C4Cl4S3 in P-1, at 1.5 GPa | r²SCAN+D3(BJ) | hole mass (harmonic mean over directions) 3.285 m_e
Pt3O4 in Pm-3n, -1% uniaxial strain along [001] | SG4 | energy relative to the unstrained cell 0.859 meV/atom | uniaxial stress, positive in tension -2.061 GPa
Mg2PbBe2Te5 in R3m | PET-MAD-S 1.6 (machine-learned potential) | volume 31 Å³ per atom
ordered CoGa0.2Al0.8 in P4/mmm | HSE06 | volume 11 Å³ per atom
SrZrTeO6 in P312 | TPSS | energy of formation -2.4 eV per atom
ordered In2.5Al0.5As0.5P3.5 in R3m | PBEsol | density of states within about 0.4 eV of the Fermi level 0.145 states/eV per atom
Ni3Pd2Al in C2/m | LDA (VWN) | calculated band gap 0.0 eV
CuAgTlAlS4 in I-4 | HSE06 | calculated band gap 1.3 eV
Fe4Se5 in Cmcm | HSE06 (remark: not the ground state) | density of states within about 0.4 eV of the Fermi level 0.247 states/eV per atom | spin polarisation near the Fermi level 66.43 %
YAuCu4 in F-43m | MACE-MPA-0 (machine-learned potential) | lowest optical phonon at the zone centre (negative if imaginary) 77.40 cm⁻¹
ordered In4.5Ga0.5Pb in P4/mmm | PET-OMat-S (machine-learned potential) (remark: doubtful: it relaxed to a cell whose proportions differ from the given one's by over 8%) | lowest optical phonon at the zone centre (negative if imaginary) 13.01 cm⁻¹
TiAu4 in I4/m | LDA (remark: doubtful: it includes the strain energy of another functional's geometry) | energy of formation -0.3 eV per atom